At the r2SCAN level, Mo3N2 (molybdenum nitride) in R-3m, #166 shows a main component Vzz of the nitrogen EFG tensor of 0.60 10²¹ V/m², an EFG asymmetry parameter η at N of 0.00 and a position of the highest-frequency N-14 NQR line of 0.223 MHz.
According to r2SCANh, Ba8ZrTi7O24 (barium zirconium titanium oxide) in I4mm, #107 has a ΔEf of -3.45 eV per atom.
At the r2SCAN level, La6Pd13Zn4 intermetallic in Im-3m, #229 shows a λ × mean-squared phonon energy of 35.6 meV² and a logarithmic average phonon frequency ω_log in r2SCAN, including any spin-orbit correction of 10.1 meV.
According to HSE06, K3Cd2SbO6 in C2/m, #12 has a lattice thermal conductivity along the a axis at 300 K from the Boltzmann transport equation with HSE06 of 3.93 W m⁻¹ K⁻¹, a lattice thermal conductivity κb at 300 K from HSE06 BTE calculations of 3.67 W m⁻¹ K⁻¹, a κL,c (300 K, BTE, HSE06) of 2.87 W m⁻¹ K⁻¹, a HSE06 BTE mean free path Λ50 at 50% thermal conductivity accumulation at 300 K of 23.4 nm, an orientation-averaged phonon thermal conductivity at 300 K excluding phonon-isotope scattering (BTE with the HSE06 hybrid functional) of 3.49 W m⁻¹ K⁻¹ and a fractional four-phonon scattering rate Γ4/Γ_tot of heat-carrying phonons at 300 K from the HSE06 Boltzmann transport equation (BTE) of 11.0 %.
According to r2SCAN, SrTl7 intermetallic in Fm-3m, #225 has a bulk elastic modulus of 33 GPa.
At the HSE06 level, Sr3SiO in Pnma, #62 shows a ΔEf of -1.36 eV per atom.
According to PBEsol, with HSE06's band energies, tungsten diselenide in R3m, #160 has a hole momentum relaxation time of 160 fs, a hole mobility parallel to the c axis of a uniaxial crystal of 230 cm2/V·s, a hole mobility μh along the most favorable axis, calculated with full matrix elements of 500 cm2/V·s, an absolute value of the Seebeck coefficient S at p = 10¹⁸ cm⁻³ (p-type, same model) of 410 uV/K, a hole DOS effective mass from the HSE06 band structure of 0.69 m_0 and an in-plane (basal) mobility of electrons in a uniaxial crystal of 1300 cm2/V·s.
At the r2SCAN level, ZrNb2C3 in P-3m1 shows a net magnetic moment μ of 0.00 Bohr magnetons per atom.